First-principles data

Q: What does hybrid DFT (HSE06) give for In4Au5Ni (110) [C2/m, monoclinic] (11.8 Å film)?
A: The DOS near EF (about ±0.2 eV) is 0.338 states/eV per atom.

Task: estimate the DFT (PBEsol) result for Cu2Au13 (110) [P-1, triclinic] (7.9 Å film).
Answer: DOS near EF (about ±0.2 eV) 0.281 states/eV per atom

Q: What does DFT (PBEsol) give for VP4 (001) [C2/c, monoclinic] (5.4 Å film)?
A: The DOS near EF (about ±0.2 eV) is 0.480 states/eV per atom.

Q: What does hybrid DFT (HSE06) give for Ru2Si (100) [C2/m, monoclinic] (14.6 Å film)?
A: The DOS near EF (about ±0.2 eV) is 0.473 states/eV per atom.